First-principles data

Calculations on the band of the antisymmetric deformation of SiH3 bonded to Si (2 modes per cell) at the reacting site after the step Si2H6(g) → Si2H5* + H* (at two bonded surface atoms (bare Ge and bare Ge)) on otherwise H-covered Ge(110) (1.4 nm² cell) with rev-vdW-DF2 (remark: the product may have lower forms) yield a harmonic wavenumber (intensity-weighted mean) of 904 cm-1.

With HISS, we obtain for the nitrogen-on-oxygen substitutional defect in InGaZnO4 (amorphous, 270 K/ps cooling) (O site, pre-defect bonds 1.87/1.98 Å to Zn and 2.08/2.22 Å to In, E_F = E_C, vs. ½N2 and ½O2) (remark: a learned potential made the glass; not checked against measurements, and a related check on crystals missed; one site in one model) a formation energy (charge -1) of 3.70 eV.

With r²SCAN+rVV10, we obtain for BCl3 adsorbed on α-cristobalite SiO2(101) with 4.9 single silanols per nm² (coverage 0.61 per nm², intact) a deformation energy of the surface of 0.41 eV, a deformation energy of the adsorbate of 1.07 eV, an interaction energy of the deformed adsorbate and surface of -2.16 eV, a nonlocal dispersion term of the adsorption energy of -0.25 eV, a zero-point energy change on adsorption of 0.03 eV and a highest harmonic wavenumber of the adsorbate of 802 cm-1.

Calculations on the reaction CH2CH* + O* → CH2C* + OH* on the Ru(10-11) surface with rev-vdW-DF2 (remark: not checked against measurements) yield a reaction energy (each species adsorbed separately) of -0.04 eV.

With PBEsol on HSE06 geometries, we obtain for a Mg atom occupying a Hf lattice site (MgHf) in monoclinic HfO2 (No. 14) (charge -1, spin 1/2, about C1 symmetry, nucleus: O with 2 Hf at 1.98 to 2.06 Å and 1 Mg at 2.02 Å, 2.78 Å from the atom with the most spin) (remark: this charge is never the stable one) an isotropic ¹⁷O hyperfine coupling a of -5.18 MHz, an axial ¹⁷O hyperfine coupling b (A∥ = a + 2b) of -8.63 MHz, a quadrupole coupling eQVzz/h of ¹⁷O of 1.13 MHz and a net spin on the atom (in its Voronoi cell) of 0.055 electrons.

With ωB97X-D3(BJ), we obtain for the gas-phase addition reaction of WOF4 with CH3OH giving W(CH3O)(OH)F4 a H-O distance (broken bond, in the product) of 3.46 Å, a H-O Mayer bond order (broken bond, in the product) of 0.00, a W-O distance (new bond in the product) of 1.81 Å, a W-O Mayer bond order (new bond in the product) of 1.31, a H-O distance (new bond in the product) of 0.97 Å and a H-O Mayer bond order (new bond in the product) of 0.93.

Calculations on gaseous Mg(OH)(OMe)⁻ (doublet, anion of: hydroxo(methoxo)magnesium) with ωB97X-D3(BJ) yield a Hirshfeld charge on the Mg atom of 0.06 e, a Hirshfeld charge on the hydroxo ligand of -0.49 e, a Hirshfeld charge on the methoxo ligand of -0.56 e, a Hirshfeld spin population on the Mg atom of 0.85, a Hirshfeld spin population on the hydroxo ligand of 0.07 and a Hirshfeld spin population on the methoxo ligand of 0.09.

Calculations on an F atom (in C4F5; bonded to C; F-C 1.36 Å) of reacted hexafluorobutadiene (split into C4F5 (on Si) and F (on Si)) on Si(100)-(2×1) with every dimer capped by one OH and one H, the OH groups aligned on one side of the row (surface concentration Γ = 0.85 nm⁻²) with r²SCAN ΔSCF on r²SCAN+rVV10 geometries (remark: its lab check passed, but had no case like this; other products may be lower) yield a core-level F 1s binding energy (from the vacuum level of the adsorbate-free surface, calibrated to one measured line) of 691.75 eV.